the reaction Al(CH3)I2* → AlI2* + CH3* on Al/Sc-terminated Al3Sc(111); RPBE//rev-vdW-DF2; activation barrier relative to the adsorbed reactant: 1.09 eV; Ea,app (from the gas-phase reactant): -0.03 eV
reaction Ru(acac)2(CO)2* → Ru(CH3C(O)CHC(CH2)O)(acac)(CO)2* + H* on Ru(0001) precovered with 7.5 H per nm², 1.59 nm² cell, acac: acetylacetonate; optB88-vdW//rev-vdW-DF2 (remark: the same calculation in rev-vdW-DF2 missed its lab check on clean surfaces' barriers); activation barrier relative to the adsorbed reactant: 0.22 eV; change in transition-state energy from the clean surface, with both energies relative to the gas: 0.35 eV
scission of surface-bound Mo(CH2CHCHCH2)(CH2CHCCH2) into surface-bound Mo(CH2CHCHCH2) and CH2CHCCH2 on Mo(110); RPBE//rev-vdW-DF2 (remark: the barrier may be far too high, as the path may not begin at the reactant's lowest pose); activation barrier relative to the adsorbed reactant: 0.70 eV
BH2N(C(CH3)(NCH3))(CH3)* → BHN(C(CH3)(NCH3))(CH3)* + H* on the Co(0001) surface; optB88-vdW//rev-vdW-DF2 (remark: the same calculation in rev-vdW-DF2 missed its lab check); activation barrier relative to the adsorbed reactant: 0.38 eV; Ea,app (from the gas-phase reactant): -1.95 eV
the reaction CHCHCHCHC* → CHCCHCHC* + H* on W(110); RPBE//rev-vdW-DF2; activation barrier relative to the adsorbed reactant: 0.38 eV
acac ligand detachment from Rh(acac)3* to give Rh(acac)2* + acac* on Rh(111) with H preadsorbed at 5.1 × 10¹⁴ atoms/cm², 1.57 nm² cell, acac: acetylacetonate; r2SCAN+rVV10//rev-vdW-DF2 (remark: the same calculation in rev-vdW-DF2 missed its lab check on clean surfaces' barriers; the energy of spin polarization is rev-vdW-DF2's; DFT didn't follow the whole path; the slab's lower magnetic state isn't used); activation barrier relative to the adsorbed reactant: 1.18 eV
bond scission of adsorbed CHCHCCH that gives CHCHCC* and H* on copper (111); r2SCAN+rVV10//rev-vdW-DF2 (remark: the same calculation in rev-vdW-DF2 missed its lab check); activation barrier relative to the adsorbed reactant: 1.37 eV
elementary step SiI3CH3* + * → CH3* + SiI3* on tetragonal WSi2(112) with Si termination; RPBE//rev-vdW-DF2 (remark: only an estimate, as no saddle converged; the reactant is unbound in this method, so this means little); activation barrier relative to the adsorbed reactant: 1.46 eV
PH3* → PH2* + H* on the Si-terminated tetragonal MoSi2(112) surface; rev-vdW-DF2 (remark: this method missed its lab check; the saddle has no imaginary mode on a rigid slab); activation barrier relative to the adsorbed reactant: 0.14 eV; Ea,app (from the gas-phase reactant): -0.47 eV
elementary step CH2C(CH)NC(CH3)NC(CH2)CH2* → CH2C(CH2)NC(CH3)NCCH2* + CH* on Ni-terminated δ-phase Ni2Si(100) (b < a < c setting); RPBE//rev-vdW-DF2; activation barrier relative to the adsorbed reactant: 1.33 eV
bond scission of adsorbed BH2 that gives BH* and H* on iridium (111); rev-vdW-DF2 (remark: this method missed its lab check); activation barrier relative to the adsorbed reactant: 0.01 eV
*SiHCH2CHCH2 → *CH2CHCH2 + *SiH on the Si-terminated (111) facet of CoSi2; RPBE//rev-vdW-DF2; activation barrier relative to the adsorbed reactant: 0.58 eV
reaction AlH(Cp)* → AlH* + (Cp)* on Al-terminated Al3Ti(110); RPBE//rev-vdW-DF2 (remark: the saddle has no imaginary mode on a rigid slab); activation barrier relative to the adsorbed reactant: 0.62 eV
HCN* → CN* + H* on the Ni/Si-terminated NiSi(010) surface (lattice parameters b < a < c); optB88-vdW//rev-vdW-DF2 (remark: the same calculation in rev-vdW-DF2 missed its lab check; the surface itself rearranges); activation barrier relative to the adsorbed reactant: 1.24 eV; Ea,app (from the gas-phase reactant): -0.51 eV
surface step HCHO(ads) → CH2(ads) + O(ads) on CsCl-structured RuSi(110) with mixed Ru/Si termination; rev-vdW-DF2 (remark: this method missed its lab check); activation barrier relative to the adsorbed reactant: 0.90 eV; Ea,app (from the gas-phase reactant): -0.07 eV
reaction Ti(CH3CH(CH2)CH3)I3* → Ti(CH3C(CH2)CH3)I3* + H* on Al-terminated γ-TiAl(110); optB88-vdW//rev-vdW-DF2 (remark: the same calculation in rev-vdW-DF2 missed its lab check; further bonds break past the saddle); activation barrier relative to the adsorbed reactant: 1.13 eV
reaction RuF4* → RuF3* + F* on Al-terminated RuAl(100) precovered with 5.6 CH3 per nm², 1.07 nm² cell; r2SCAN+rVV10//rev-vdW-DF2 (remark: the same calculation in rev-vdW-DF2 missed its lab check on clean surfaces' barriers; the layer rearranges into a higher form than its reference, and a lower one may exist); activation barrier relative to the adsorbed reactant: 0.77 eV; reverse activation energy relative to the separately adsorbed products: 1.95 eV; change in transition-state energy from the clean surface, with both energies relative to the gas: 1.28 eV
the reaction Al(C2H5)2Br* → Al(C2H5)2* + Br* on Al-terminated Al3Ta(110); r2SCAN+rVV10//rev-vdW-DF2 (remark: the same calculation in rev-vdW-DF2 missed its lab check; the top lies below the separated reactants or products); activation barrier relative to the adsorbed reactant: 0.43 eV; Ea,app (from the gas-phase reactant): -1.46 eV
dissociation of adsorbed IrCl(CO)2 into adsorbed Ir(CO)2 and an adsorbed Cl atom on Si-terminated IrSi(011) (axes b < a < c); r2SCAN+rVV10//rev-vdW-DF2 (remark: the same calculation in rev-vdW-DF2 missed its lab check); activation barrier relative to the adsorbed reactant: 0.69 eV
the reaction Ni(CO)* → Ni* + CO* on Al/Ni-terminated NiAl(110); optB88-vdW//rev-vdW-DF2 (remark: the same calculation in rev-vdW-DF2 missed its lab check); activation barrier relative to the adsorbed reactant: 0.73 eV
reaction TiCpCl3* → TiCpCl2* + Cl* on Si-terminated TiSi(210) (axes b < c < a); r2SCAN+rVV10//rev-vdW-DF2 (remark: the same calculation in rev-vdW-DF2 missed its lab check); activation barrier relative to the adsorbed reactant: 0.12 eV; Ea,app (from the gas-phase reactant): -1.96 eV
Mo(NH3)Cl2* dissociation to Mo(NH2)Cl2* and H* on the Mo/N termination of β-Mo2N(001); rev-vdW-DF2 (remark: this method missed its lab check; a much lower path may exist); activation barrier relative to the adsorbed reactant: 1.28 eV
the reaction Al(CH3)F2* → Al(CH3)F* + F* on Al/Co-terminated CoAl(110); r2SCAN+rVV10//rev-vdW-DF2 (remark: the same calculation in rev-vdW-DF2 missed its lab check; the slab's lower magnetic state isn't used); activation barrier relative to the adsorbed reactant: 0.49 eV; Ea,app (from the gas-phase reactant): -1.37 eV
the reaction Ti(CH3)Cl* → Ti(CH3)* + Cl* on Si-terminated C49-TiSi2(021) (axes a < c < b); r2SCAN+rVV10//rev-vdW-DF2 (remark: the same calculation in rev-vdW-DF2 missed its lab check); activation barrier relative to the adsorbed reactant: 0.80 eV